Q: What does r²SCAN give for an O vacancy near the interface of amorphous Al2O3 on bixbyite In2O3(001) (at a depth of 7.2 Å inside the bixbyite In2O3, measured from interface 2, with 4 In nearest neighbours) (remark: one site in one model; shallow levels aren't counted)?
A: The q (stable for all EF in the bixbyite In2O3 gap) is 2 e.